DFT results

## BaSrTi2Se6 (P4/mmm), at 8 GPa
MACE-MPA-0 (machine-learned potential) results
volume: 22.7 Å³ per atom

## monoclinic TaVF (Cm), +2% biaxial strain in the (001) plane
PET-OMAD-S (machine-learned potential) results
volume: 13.7 Å³ per atom